First-principles data

the reaction MoOF4* + H* → MoOF3* + HF* on Mo(110)
functional: RPBE//rev-vdW-DF2
remark: the saddle is only one stage's, and another may be higher; DFT didn't follow the whole path
activation barrier with respect to the separately adsorbed reactants: 1.54 eV

CF2CCHC(CF2)O on Al-terminated θ-CuAl2(001)
functional: rev-vdW-DF2
remark: some starts fell apart, so it may be short-lived
shortest interfacial O–Al bond, adsorbate O to surface Al: 2.03 angstrom
shortest interfacial C–Al bond, adsorbate C to surface Al: 2.00 angstrom
oxygen–carbon bond length in the adsorbate: 1.34 angstrom
longest C-C bond length in the adsorbate: 1.52 angstrom
d_max(C-F) within the adsorbate: 1.42 angstrom

amorphous WO3 with 4.1 OH per nm² (a model of tungsten's native oxide), reaction O-H* + MoO2Cl2 → O-MoO2Cl* + HCl at a full inhibitor layer of butanethiol (bound by BuSH + OH* → C4H9S* + H2O; 4.1 per nm²), less one molecule per cell,, 1.46 nm² cell
functional: ωB97M-V//r²SCAN+rVV10
remark: not checked against measurements; one patch of a glass that a learned potential made
apparent activation energy relative to the separated reactants: 0.42 eV
energy barrier with respect to the adsorbed state: 1.31 eV
change in transition-state energy on inhibition, inhibited minus uninhibited, most favourable site on each surface: 0.62 eV
reaction energy with the products still adsorbed, referenced to the separated reactants: -1.04 eV
net reaction energy with reactants and products at infinite separation: -0.67 eV

Si-doped wurtzite Al0.75Sc0.25N with Si on 6.25% of cation sites and charge-compensating vacancies on 2.08% of cation sites, (0001) film, equibiaxial strain +2%, one SQS realization, cell contents Al32Sc12Si3N48
functional: r²SCAN+rVV10
Bader charge of Al (average): 2.49 e
Bader charge of Sc (average): 1.90 e
Bader charge of Si (average): 3.12 e
Bader charge of N (average): -2.33 e

β-silicon nitride, carbon-on-nitrogen substitution (CN), charge 0, spin 1/2, on the N site with 3 Si at a mean 1.73 Å, about C3h symmetry, nucleus: Si with 4 N at 1.73 Å, 4.32 Å from the atom with the most spin, mean of 6 alike
functional: DD-PBE0 on HSE06 geometries
remark: the isotropic part lacks core polarization
A_iso(²⁹Si): -0.95 MHz
A_dip(²⁹Si) (A∥ = A_iso + 2A_dip): -0.30 MHz

In- and Ta-codoped o-Hf0.5Zr0.5O2 (Pca2₁), In at 3.12% and Ta at 3.12% of the cation sublattice, stress-free, one Hf15Zr15InTaO64 SQS, homogeneous ferroelectric reversal, oxygen shifting across the cation planes via the Pbcm phase
functional: DFT-r2SCAN
remark: the same calculation in r2SCAN+rVV10 missed its lab check; real films switch at far lower fields
intrinsic coercive field from the maximum slope of the switching path, forward: 16.6 MV/cm
intrinsic coercive field from the maximum slope of the switching path, backward: 16.7 MV/cm

rutile stannic oxide (space group P42/mnm), gallium-on-tin substitution (GaSn), charge +1, spin 1, about C2v symmetry, nucleus: Sn with 6 O at 2.05 to 2.09 Å, 4.86 Å from the atom with the most spin, mean of 4 alike
functional: PBEsol on HSE06 geometries
remark: not a gapped ground state in this method
local spin population from Voronoi analysis: -0.001 electrons

t-phase ZrO2 (space group P42/nmc) with 6.25 cation% Ti, film constrained in plane to the (111) net of the polar phase, biaxially strained by -2%, own lowest-energy orientation, alloy modeled by one Zr30Ti2O64 SQS
functional: r²SCAN+rVV10
Bader charge of Ti (average): 2.33 e
Bader charge of Zr (average): 2.69 e
Bader charge of O (average): -1.34 e

t-phase HfO2 (space group P42/nmc) with 12.5 cation% Ce, film constrained in plane to the (111) net of the polar phase, biaxially strained by +2%, own lowest-energy orientation, alloy modeled by one Hf28Ce4O64 SQS
functional: DFT-r2SCAN
remark: not checked against measurements; the tetragonal cell is distorted, and is tetragonal only on average
minimum pseudocubic lattice parameter: 5.134 angstrom
intermediate-length cell edge in the pseudocubic setting: 5.164 angstrom
longest edge of the pseudocubic cell: 5.270 angstrom

amorphous In-Ga-Zn-O (In:Ga:Zn = 2:2:1), O atom (bonded to 2 In and 1 Ga; to 1 In, 1 Ga and 1 Zn without the defect; 3.09 Å from the defect) at interstitial H (charge -1; as a hydroxyl; nearest metals Zn at 2.5 Å, In at 2.7 Å, In at 2.8 Å, Ga at 2.9 Å and Zn at 2.9 Å)
functional: LAK on r²SCAN geometries
remark: such values missed their lab check; a learned potential made the glass; it may ionize in a larger cell; metals trap two of the electrons, and in HSE06 such forms are almost never as stable as charge +1; includes a lasting rearrangement of the glass; the sign means little, as η is near 1
¹⁷O quadrupole coupling constant (C_Q): -3.08 MHz

clean Si-Co-Si trilayer-terminated CoSi2(111), C atom (in C6H18N3Si; bonded to 3 H and N; one of 6 alike) of reacted SiH(NMe2)3 (split into C6H18N3Si (on Co and Si) and H (on Co)), adsorbed at an areal density of 0.91/nm²
functional: RPBE ΔSCF on r²SCAN+rVV10 geometries
remark: its lab check passed, but had no case like this; other products may be lower
C 1s BE (vs. E_F, one-point calibration to experiment): 285.91 eV

gaseous GaH3(thf)⁻, doublet, in loosely held pieces, anion of: trihydrido(tetrahydrofuran)gallium
functional: ωB97X-D3(BJ)
remark: the ion is at best metastable
zero-point vibrational energy: 3.698 eV

aqueous equilibrium [AsO2(OH)2]⁻ + C2H5NO2 + H2O ⇌ [As(C2H4NO2)(OH)5]⁻, ligand, in any protonation state: glycinate
functional: PBE0-D3(BJ)/SMD//B3LYP-D4 with no outer waters
remark: not checked against measurements, and ωB97M-V/SMD's mean absolute error on binding constants is 8.1 log units
log K at 25 °C: -8.9

the reaction Pt(Cp)* → Pt(cyclo[CCHCHCHCH])* + H* on Si-terminated PtSi(011) (axes b < a < c)
functional: rev-vdW-DF2
remark: this method puts whole depositions too far uphill
ΔE_rxn (species adsorbed separately): -0.23 eV

N on O's site in amorphous In-Ga-Zn oxide (In:Ga:Zn = 4:1:1), at an O site originally bonded to Ga at 2.07 Å, In at 2.18 Å, In at 2.19 Å, In at 2.20 Å
functional: DFT-HSE06
remark: a learned potential made the glass; not checked against measurements, and a related check on crystals missed; one site in one model
reaction energy for filling the oxygen vacancy with ½N2 (charge state +2 → -1, Fermi level at the CBM, negative if favorable): 2.04 eV

N dangling bond (backed by three Ga) near the interface of SiO2 on the polar faces of Al0.25Ga0.75N, 1.0 Å into the Al0.25Ga0.75N from interface 2, the N face, (000-1), of Al0.25Ga0.75N against SiO2, total charge +1, reaction: N-H + H on an anion → bare N + H2
functional: DFT-r2SCAN
remark: one path at one site in one model; only H's modes are counted; not checked against measurements
ZPE correction to E_a,fwd with ordinary hydrogen (protium): -0.251 eV
zero-point energy contribution to the forward reaction barrier for deuterium: -0.178 eV
ΔZPE‡_rev (H): -0.058 eV
ΔZPE‡_rev (D): -0.041 eV
ZPE correction to the reaction energy (H): -0.193 eV
difference in zero-point energy between products and reactants, with deuterium: -0.137 eV

wurtzite cadmium(II) sulfide, cobalt interstitial (Co_i)
functional: r²SCAN+rVV10 with HSE06 band edges
remark: a lower state may be missing; such peaks were too low in GaN
vertical emission energy for radiative electron capture by the +2 state: 0.94 eV

reaction Al(EtCp)I* → Al(EtCp)* + I* on Al/Ir-terminated IrAl(110)
functional: harmonic transition-state theory on rev-vdW-DF2
remark: this method missed its lab check on barriers; the barrier may be far too high, as the path may not begin at the reactant's lowest pose; no saddle, as the path falls straight to the products
base-10 logarithm of the forward reaction rate constant in s⁻¹ at 200 °C: 8.0
base-10 logarithm of the forward reaction rate constant in s⁻¹ at 300 °C: 9.1
base-10 logarithm of the forward reaction rate constant in s⁻¹ at 400 °C: 9.9
log10 of the backward rate constant in site⁻¹ s⁻¹ at 300 °C and unit coverages: 6.6

the gas-phase ion-pair formation e⁻ + MoClI → MoCl⁺ + I⁻ + e⁻
functional: PBE0-D3(BJ)//ωB97X-D3(BJ)
remark: not checked against measurements
thermodynamic threshold (T = 0 K): 7.83 eV

4-atom W nanocluster on the CH3-capped Si(111) surface, one CH3 per top Si atom, putative global minimum, unreacted with the surface
functional: rev-vdW-DF2
remark: the same calculation in r2SCAN+rVV10 missed its lab check; may include a change of the surface itself; rests on an intact structure that is metastable against reacting with the surface
dissociation energy for loss of one atom as an isolated adatom: 5.64 eV

O vacancy near the SiO2/4H-SiC interface on the polar basal-plane faces, 0.7 Å into the amorphous SiO2 from interface 2, the C face, (000-1), of 4H-SiC against SiO2, at a site bonded to 1 C + 1 Si
functional: DFT-r2SCAN
remark: one site in one model; one charge is only metastable; the same calculation in HSE06 missed its lab check
defect level (+1/0) above E_V of 4H-SiC: -0.93 eV
defect level (0/-1) above E_V of 4H-SiC: 3.38 eV

Langmuir–Hinshelwood step cyclo[CCCH2CH2CCHCH2CH2](a) + O(a) → cyclo[CCCH2CH2CCCH2CH2](a) + OH(a) over Ir(211)
functional: optB88-vdW//rev-vdW-DF2
remark: the same calculation in rev-vdW-DF2 missed its lab check; a much lower path may exist
activation barrier with respect to the separately adsorbed reactants: 2.19 eV

gas-phase TaCl3⁺ production via e⁻ + TaCl3(NH2) → TaCl3⁺ + NH2 + 2e⁻
functional: B2GP-PLYP-D3(BJ)//ωB97X-D3(BJ)
remark: not checked against measurements
thermodynamic threshold (T = 0 K): 11.61 eV

bare wurtzite ZnO(10-10), reaction Zn* + 2 CF3COOH(g) → Zn vacancy holding 2 H + Zn(CF3COO)2(g) at a top Zn atom (originally bonded to 3 O), 1.34 nm² cell
functional: ωB97M-V//r²SCAN+rVV10
remark: r2SCAN+rVV10 missed its lab check on which materials etch
overall reaction energy, normalised to the number of atoms removed: -0.35 eV